Calculated properties

crystal; symmetry; case; method; result
monoclinic GaAlSeSTe; Cc; -; WC; m_e* 0.36 m0
Zn4Cu2Y3; -; (001)-oriented film, about 8 Å thick (on the ordered crystal's own axes), with Sc for the outermost Y; HSE; calculated bandgap energy 0.0 eV